Calculated properties

- a-HfO₂ slab with 6.7 surface OH per nm², reaction O-H* + Hf(NO3)4 → O-Hf(NO3)3* + HNO3 at a full inhibitor layer of (dimethylamino)trimethylsilane (bound by SiMe3(NMe2) + H* → SiC3H9* + C2H7N; 2.5 per nm²), 1.19 nm² periodic slab model: r2SCAN+rVV10 (remark: not checked against measurements; from a constrained structure, not a true saddle; one patch of a glass that a learned potential made) transition-state energy (relative to the separated reactants) 0.20 eV, activation barrier (from the adsorbed state) 0.87 eV, shift of the transition-state energy by the inhibitor (inhibited less uninhibited surface, each at its best site) 1.77 eV